Computed values

At the HSE level, Ca on Al's site next to Ca on Al's site in alpha-Al2O3 (space group R-3c) (in its lowest form at each charge) (remark: the pair may not be bound; the supercell may bias an open shell's anisotropy; not checked against measurements) shows a CTL (-1/-2) referenced to the valence band edge, cell volume changed hydrostatically by -1.5% of 1.880 eV, a CTL (-1/-2) referenced to the valence band edge, cell volume changed hydrostatically by +1.5% of 1.812 eV, an ε(-1/-2) − E_VBM at -2% biaxial (001) strain of 1.906 eV, an ε(-1/-2) − E_VBM at +2% biaxial (001) strain of 1.580 eV, a CTL (-1/-2) from the valence band edge at -1% strain, [100] uniaxial loading, most favourable orientation of 1.871 eV and a CTL (-1/-2) from the valence band edge at +1% strain, [100] uniaxial loading, most favourable orientation of 1.826 eV.

At the HSE level, the (N_{Ge} + V_{Ge}) complex in diamond-cubic germanium (lowest formation energy configuration for each q) (remark: the spin is unsure) shows a CTL (0/-1) referenced to the valence band edge, cell volume changed hydrostatically by -1.5% of 0.178 eV, a CTL (0/-1) referenced to the valence band edge, cell volume changed hydrostatically by +1.5% of 0.174 eV, a charge transition level ε(0/-1) relative to the VBM at -2% biaxial strain in the (001) plane, most favorable defect orientation of 0.222 eV, a charge transition level ε(0/-1) relative to the VBM at +2% biaxial strain in the (001) plane, most favorable defect orientation of 0.057 eV, a CTL (0/-1) from the valence band edge at -1% strain, [110] uniaxial loading, most favourable orientation of 0.197 eV and a CTL (0/-1) from the valence band edge at +1% strain, [110] uniaxial loading, most favourable orientation of 0.154 eV.

According to HSE, Au on Si's site next to interstitial Mn in diamond cubic Si (space group Fd-3m) (in its lowest form at each charge) has a CTL (+1/0) referenced to the valence band edge, cell volume changed hydrostatically by -1.5% of 0.476 eV, a CTL (+1/0) referenced to the valence band edge, cell volume changed hydrostatically by +1.5% of 0.474 eV, a charge transition level ε(+1/0) relative to the VBM at -2% biaxial strain in the (001) plane, most favorable defect orientation of 0.374 eV, a charge transition level ε(+1/0) relative to the VBM at +2% biaxial strain in the (001) plane, most favorable defect orientation of 0.234 eV, a CTL (+1/0) from the valence band edge at -1% strain, [110] uniaxial loading, most favourable orientation of 0.371 eV and a CTL (+1/0) from the valence band edge at +1% strain, [110] uniaxial loading, most favourable orientation of 0.448 eV.

According to HSE, the point defect Sc_{Si} in beta-carborundum (lowest formation energy configuration for each q) (remark: not checked against measurements) has a CTL (0/-1) referenced to the valence band edge, cell volume changed hydrostatically by -1.5% of 0.583 eV, a CTL (0/-1) referenced to the valence band edge, cell volume changed hydrostatically by +1.5% of 0.552 eV, a charge transition level ε(0/-1) relative to the VBM at -2% biaxial strain in the (001) plane, most favorable defect orientation of 0.522 eV, a charge transition level ε(0/-1) relative to the VBM at +2% biaxial strain in the (001) plane, most favorable defect orientation of 0.402 eV, a CTL (0/-1) from the valence band edge at -1% strain, [110] uniaxial loading, most favourable orientation of 0.510 eV and a CTL (0/-1) from the valence band edge at +1% strain, [110] uniaxial loading, most favourable orientation of 0.522 eV.

At the HSE level, the (S_{N} + Si_{Al}) complex in wurtzite aluminium nitride (lowest formation energy configuration for each q) (remark: not checked against measurements) shows a CTL (+1/0) referenced to the valence band edge, cell volume changed hydrostatically by -1.5% of 4.336 eV, a CTL (+1/0) referenced to the valence band edge, cell volume changed hydrostatically by +1.5% of 4.244 eV, an ε(+1/0) − E_VBM at -2% biaxial (001) strain of 4.515 eV, an ε(+1/0) − E_VBM at +2% biaxial (001) strain of 4.033 eV, a CTL (+1/0) from the valence band edge at -1% strain, [100] uniaxial loading, most favourable orientation of 4.312 eV and a CTL (+1/0) from the valence band edge at +1% strain, [100] uniaxial loading, most favourable orientation of 4.232 eV.

According to HSE, the (Fe_{Ga} + Li_{Ga}) complex in monoclinic gallium sesquioxide (lowest formation energy configuration for each q) (remark: the supercell may bias an open shell's anisotropy; its two charges lie on unlike sites or axes; not checked against measurements) has a CTL (-1/-2) referenced to the valence band edge, cell volume changed hydrostatically by -1.5% of 1.861 eV, a CTL (-1/-2) referenced to the valence band edge, cell volume changed hydrostatically by +1.5% of 1.677 eV, an ε(-1/-2) − E_VBM at -2% biaxial (001) strain of 1.951 eV, an ε(-1/-2) − E_VBM at +2% biaxial (001) strain of 1.457 eV, a CTL (-1/-2) referenced to the valence band edge at -1% strain, uniaxial loading along [100] of 1.781 eV and a CTL (-1/-2) referenced to the valence band edge at +1% strain, uniaxial loading along [100] of 1.758 eV.

At the HSE level, the (Hf_{In} + N_{O}) complex in bixbyite diindium trioxide (space group Ia3̄) (lowest formation energy configuration for each q) (remark: the pair may not be bound; the supercell may bias an open shell's anisotropy; not checked against measurements) shows a CTL (+1/0) referenced to the valence band edge, cell volume changed hydrostatically by -1.5% of 1.443 eV, a CTL (+1/0) referenced to the valence band edge, cell volume changed hydrostatically by +1.5% of 1.474 eV and a CTL (+1/0) from the valence band edge at +1% strain, [110] uniaxial loading, most favourable orientation of 1.471 eV.

At the HSE level, the (Sn_{Ga} + Fᵢ) complex in α-gallium mononitride (lowest formation energy configuration for each q) (remark: not checked against measurements) shows a CTL (+1/0) referenced to the valence band edge, cell volume changed hydrostatically by -1.5% of 0.140 eV, a CTL (+1/0) referenced to the valence band edge, cell volume changed hydrostatically by +1.5% of 0.260 eV, an ε(+1/0) − E_VBM at -2% biaxial (001) strain of 0.225 eV, an ε(+1/0) − E_VBM at +2% biaxial (001) strain of 0.051 eV, a CTL (+1/0) from the valence band edge at -1% strain, [100] uniaxial loading, most favourable orientation of 0.167 eV and a CTL (+1/0) from the valence band edge at +1% strain, [100] uniaxial loading, most favourable orientation of 0.173 eV.

According to HSE, F on O's site next to a vacancy of Si in ZrSiO4 (space group I41/amd) (in its lowest form at each charge) (remark: the supercell may bias an open shell's anisotropy; not checked against measurements) has a CTL (0/-3) referenced to the valence band edge, cell volume changed hydrostatically by -1.5% of 2.732 eV, a CTL (0/-3) referenced to the valence band edge, cell volume changed hydrostatically by +1.5% of 2.638 eV, an ε(0/-3) − E_VBM at -2% biaxial (001) strain of 2.724 eV, an ε(0/-3) − E_VBM at +2% biaxial (001) strain of 2.651 eV, a CTL (0/-3) from the valence band edge at -1% strain, [100] uniaxial loading, most favourable orientation of 2.703 eV and a CTL (0/-3) from the valence band edge at +1% strain, [100] uniaxial loading, most favourable orientation of 2.689 eV.

At the HSE level, the (Na_{Zn} + S_{O}) complex in wurtzite zinc monoxide (lowest formation energy configuration for each q) (remark: not checked against measurements) shows a CTL (+3/+1) referenced to the valence band edge, cell volume changed hydrostatically by -1.5% of 0.770 eV, a CTL (+3/+1) referenced to the valence band edge, cell volume changed hydrostatically by +1.5% of 0.891 eV, an ε(+3/+1) − E_VBM at -2% biaxial (001) strain of 0.762 eV, an ε(+3/+1) − E_VBM at +2% biaxial (001) strain of 0.906 eV, a CTL (+3/+1) from the valence band edge at -1% strain, [100] uniaxial loading, most favourable orientation of 0.781 eV and a CTL (+3/+1) from the valence band edge at +1% strain, [100] uniaxial loading, most favourable orientation of 0.806 eV.

According to HSE, Ti on Si's site next to interstitial H in beta-Si3N4 (space group P63/m) (in its lowest form at each charge) (remark: the supercell may bias an open shell's anisotropy; not checked against measurements) has a CTL (+1/0) referenced to the valence band edge, cell volume changed hydrostatically by -1.5% of 2.796 eV, a CTL (+1/0) referenced to the valence band edge, cell volume changed hydrostatically by +1.5% of 2.720 eV, an ε(+1/0) − E_VBM at -2% biaxial (001) strain of 2.757 eV, an ε(+1/0) − E_VBM at +2% biaxial (001) strain of 2.772 eV, a CTL (+1/0) from the valence band edge at -1% strain, [100] uniaxial loading, most favourable orientation of 2.699 eV and a CTL (+1/0) from the valence band edge at +1% strain, [100] uniaxial loading, most favourable orientation of 2.718 eV.

At the HSE level, the (C_{As} + Ga_{As}) complex in ZB gallium monoarsenide (lowest formation energy configuration for each q) (remark: the spin is unsure) shows a CTL (+1/0) referenced to the valence band edge, cell volume changed hydrostatically by -1.5% of 0.150 eV, a CTL (+1/0) referenced to the valence band edge, cell volume changed hydrostatically by +1.5% of 0.188 eV, a charge transition level ε(+1/0) relative to the VBM at +2% biaxial strain in the (001) plane, most favorable defect orientation of 0.027 eV, a CTL (+1/0) from the valence band edge at -1% strain, [110] uniaxial loading, most favourable orientation of 0.090 eV and a CTL (+1/0) from the valence band edge at +1% strain, [110] uniaxial loading, most favourable orientation of 0.158 eV.

At the HSE level, La on Zr's site next to N on O's site in monoclinic ZrO2 (space group P21/c) (in its lowest form at each charge) (remark: the supercell may bias an open shell's anisotropy; not checked against measurements) shows a CTL (+3/+1) referenced to the valence band edge, cell volume changed hydrostatically by -1.5% of 1.619 eV, a CTL (+3/+1) referenced to the valence band edge, cell volume changed hydrostatically by +1.5% of 1.695 eV, an ε(+3/+1) − E_VBM at -2% biaxial (001) strain of 1.772 eV, an ε(+3/+1) − E_VBM at +2% biaxial (001) strain of 1.615 eV, a CTL (+3/+1) referenced to the valence band edge at -1% strain, uniaxial loading along [100] of 1.655 eV and a CTL (+3/+1) referenced to the valence band edge at +1% strain, uniaxial loading along [100] of 1.651 eV.

At the HSE level, the (Al_{Ge} + Hᵢ) complex in hexagonal germanium(IV) oxide (lowest formation energy configuration for each q) (remark: the supercell may bias an open shell's anisotropy; not checked against measurements) shows a CTL (+1/0) referenced to the valence band edge, cell volume changed hydrostatically by -1.5% of 0.609 eV, a CTL (+1/0) referenced to the valence band edge, cell volume changed hydrostatically by +1.5% of 0.584 eV, an ε(+1/0) − E_VBM at -2% biaxial (001) strain of 0.628 eV, an ε(+1/0) − E_VBM at +2% biaxial (001) strain of 0.542 eV, a CTL (+1/0) from the valence band edge at -1% strain, [100] uniaxial loading, most favourable orientation of 0.598 eV and a CTL (+1/0) from the valence band edge at +1% strain, [100] uniaxial loading, most favourable orientation of 0.589 eV.

According to HSE, the (Mg_{Al} + V_{O}) complex in rhombohedral lanthanum aluminium oxide (lowest formation energy configuration for each q) (remark: rough, as the host's stress is far from linear; the supercell may bias an open shell's anisotropy; not checked against measurements) has a CTL (+1/0) referenced to the valence band edge, cell volume changed hydrostatically by -1.5% of 3.645 eV, a CTL (+1/0) referenced to the valence band edge, cell volume changed hydrostatically by +1.5% of 3.649 eV, an ε(+1/0) − E_VBM at +2% biaxial (001) strain of 3.561 eV, a CTL (+1/0) from the valence band edge at -1% strain, [100] uniaxial loading, most favourable orientation of 3.559 eV and a CTL (+1/0) from the valence band edge at +1% strain, [100] uniaxial loading, most favourable orientation of 3.591 eV.

According to HSE, Al on C's site next to Sn on C's site in C (space group Fd-3m) (in its lowest form at each charge) (remark: the pair may not be bound) has a CTL (0/-1) referenced to the valence band edge, cell volume changed hydrostatically by -1.5% of 3.613 eV, a CTL (0/-1) referenced to the valence band edge, cell volume changed hydrostatically by +1.5% of 3.533 eV, a charge transition level ε(0/-1) relative to the VBM at -2% biaxial strain in the (001) plane, most favorable defect orientation of 3.432 eV, a charge transition level ε(0/-1) relative to the VBM at +2% biaxial strain in the (001) plane, most favorable defect orientation of 3.176 eV, a CTL (0/-1) from the valence band edge at -1% strain, [110] uniaxial loading, most favourable orientation of 3.539 eV and a CTL (0/-1) from the valence band edge at +1% strain, [110] uniaxial loading, most favourable orientation of 3.420 eV.

According to HSE, the (Mg_{Hf} + V_{O}) complex in hafnium zirconate (HfZrO₄) (space group Pc) (ordered alloy, lowest-energy configuration for each charge state) (remark: the supercell may bias an open shell's anisotropy; a doubtful electronic state; its two charges lie on unlike sites or axes; not checked against measurements) has a CTL (-1/-2) referenced to the valence band edge, cell volume changed hydrostatically by -1.5% of 4.508 eV, a CTL (-1/-2) referenced to the valence band edge, cell volume changed hydrostatically by +1.5% of 4.565 eV, an ε(-1/-2) − E_VBM at -2% biaxial (001) strain of 4.571 eV, an ε(-1/-2) − E_VBM at +2% biaxial (001) strain of 4.537 eV, a CTL (-1/-2) referenced to the valence band edge at -1% strain, uniaxial loading along [100] of 4.527 eV and a CTL (-1/-2) referenced to the valence band edge at +1% strain, uniaxial loading along [100] of 4.540 eV.

According to HSE, the (Cl_{S} + V_{S}) complex in zinc blende ZnS (space group F4̄3m) (lowest formation energy configuration for each q) (remark: the pair may not be bound; not checked against measurements) has a CTL (+3/+1) referenced to the valence band edge, cell volume changed hydrostatically by -1.5% of 1.132 eV, a charge transition level ε(+3/+1) relative to the VBM at -2% biaxial strain in the (001) plane, most favorable defect orientation of 1.052 eV, a charge transition level ε(+3/+1) relative to the VBM at +2% biaxial strain in the (001) plane, most favorable defect orientation of 1.321 eV, a CTL (+3/+1) from the valence band edge at -1% strain, [110] uniaxial loading, most favourable orientation of 1.179 eV and a CTL (+3/+1) from the valence band edge at +1% strain, [110] uniaxial loading, most favourable orientation of 1.282 eV.

According to HSE, the point defect V_{Ga} in gallium(III) antimonide-I (lowest formation energy configuration for each q) (remark: not checked against measurements) has a CTL (-2/-3) referenced to the valence band edge, cell volume changed hydrostatically by -1.5% of 0.412 eV, a CTL (-2/-3) referenced to the valence band edge, cell volume changed hydrostatically by +1.5% of 0.400 eV, a charge transition level ε(-2/-3) relative to the VBM at -2% biaxial strain in the (001) plane, most favorable defect orientation of 0.408 eV, a charge transition level ε(-2/-3) relative to the VBM at +2% biaxial strain in the (001) plane, most favorable defect orientation of 0.305 eV, a CTL (-2/-3) from the valence band edge at -1% strain, [110] uniaxial loading, most favourable orientation of 0.397 eV and a CTL (-2/-3) from the valence band edge at +1% strain, [110] uniaxial loading, most favourable orientation of 0.390 eV.